DFT results

Compound, Space group, Case, Method, Remark, "EB(Ge 2p) − EB(Ge 2p, perfect crystal) [eV]"
diamond-cubic germanium, Fd-3m, "Li interstitial, at the measured lattice, charge +1, atom: Ge with 4 Ge at 2.44 to 2.50 Å and 1 Li at 2.53 Å, 2.5 Å from the defect", PBEsol ΔSCF on r²SCAN geometries, such values missed their lab check; one k-point can split like atoms by about 0.3 eV, 0.31